PBEsol predicts that VGeO$_2$ [No. 166] has a density of states within about 0.4 eV of the Fermi level of 0.623 states/eV per atom and a largest spin moment on one atom of 0.000 μB.